First-principles data

Q: What does LAK on r2SCAN geometries give for an O atom (bonded to 2 Ga and 1 Zn; 3.04 Å from the defect) at an O vacancy holding two H (charge 0; as two H on metals; the missing O was bonded to 1 Ga and 3 Zn; nearest metals Ga at 1.9 Å, Zn at 2.0 Å, Zn at 2.0 Å, Zn at 2.3 Å and Ga at 3.4 Å) in amorphous multicomponent oxide with In, Ga and Zn cations in a mole ratio of 1:3:6 (remark: such values missed their lab check; a learned potential made the glass)?
A: The quadrupole coupling C_Q of ¹⁷O is 4.55 MHz.